Calculations on MoO$_{3}$Y(001) surface (Pnma) (10.4 Å film) with DFT-PBEsol (remark: not the ground state; doubtful: two programs disagree under PBEsol) yield a N(E) within ~0.2 eV of E$_{F}$ of 0.264 states/eV per atom and a largest atomic spin magnetic moment of 0.931 μB.
With TASK, we obtain for CoNiZr$_{2}$(010) surface (P2$_{1}$/m) (8.0 Å film) a N(E) within ~0.2 eV of E$_{F}$ of 0.757 states/eV per atom.
Calculations on AsSc$_{5}$Te$_{5}$(100) surface (C2/m) (18.1 Å film) with DFT-HSE06 yield a N(E) within ~0.2 eV of E$_{F}$ of 0.423 states/eV per atom.
Calculations on ordered ZrIn$_{0.5}$Al$_{0.5}$(100) surface (I4/mmm) (8.6 Å film) with DFT-r2SCAN yield a N(E) within ~0.2 eV of E$_{F}$ of 0.893 states/eV per atom.
Calculations on CoSnY(100) surface (Pnma) (7.2 Å film) with r2SCAN+rVV10 yield a N(E) within ~0.2 eV of E$_{F}$ of 0.534 states/eV per atom.
Calculations on Co$_{3}$Pt$_{4}$W$_{2}$(110) surface (C2/m) (10.3 Å film) with vdW-DF2 yield a N(E) within ~0.2 eV of E$_{F}$ of 1.006 states/eV per atom, a spin polarization near the Fermi level of -24.57 % and a largest atomic spin magnetic moment of 1.212 μB.
With DFT-r2SCAN, we obtain for CCrGaNb (P6$_{3}$mc) a N(E) within ~0.2 eV of E$_{F}$ of 0.614 states/eV per atom, a G$_{Hill}$ of 104.1 GPa, a polycrystalline Young's modulus (Hill) of 263.2 GPa, a C$_{11}$ of 298.7 GPa, a C$_{12}$ of 96.91 GPa and a C$_{13}$ of 150.0 GPa.
With DFT-HSE06, we obtain for a (10-10) film of CrPdP (about 11 Å thick, with W for the outermost Cr) a N(E) within ~0.2 eV of E$_{F}$ of 0.301 states/eV per atom, a spin polarization near the Fermi level of 13.68 % and a largest atomic spin magnetic moment of 3.442 μB.
With r2SCAN+SOC, we obtain for Al$_{3}$CuSi$_{2}$Y$_{3}$(10-10) surface (P-62m) (17.8 Å film) a N(E) within ~0.2 eV of E$_{F}$ of 0.401 states/eV per atom.
Calculations on Mo$_{2}$Pd$_{3}$(101) surface (I4/mmm) (8.1 Å film) with DFT-PBEsol yield a N(E) within ~0.2 eV of E$_{F}$ of 1.044 states/eV per atom.
With DFT-HSE06, we obtain for Mo$_{3}$Ru$_{5}$(11-20) surface (P-6m2) (4.1 Å film) a N(E) within ~0.2 eV of E$_{F}$ of 0.653 states/eV per atom.
Calculations on the (001) surface of FeCo4Ni4 (I4/mmm) (5.2 Å film) with DFT-HSE06 yield a N(E) within ~0.2 eV of E$_{F}$ of 0.242 states/eV per atom, a spin polarization near the Fermi level of 21.83 % and a largest atomic spin magnetic moment of 3.424 μB.
With DFT-HSE06, we obtain for Zr3B4 (Immm) a N(E) within ~0.2 eV of E$_{F}$ of 0.324 states/eV per atom.
With mBEEF, we obtain for O$_{6}$PtRa$_{2}$Sr(110) surface (Fm-3m) (12.1 Å film) a N(E) within ~0.2 eV of E$_{F}$ of 1.030 states/eV per atom.
With r2SCAN+rVV10, we obtain for Co$_{2}$NiW(100) surface (I4/mmm) (5.4 Å film) a N(E) within ~0.2 eV of E$_{F}$ of 1.504 states/eV per atom.
Calculations on AgAlCuTi(110) surface (P4mm) (4.0 Å film) with DFT-r2SCAN yield a N(E) within ~0.2 eV of E$_{F}$ of 1.011 states/eV per atom.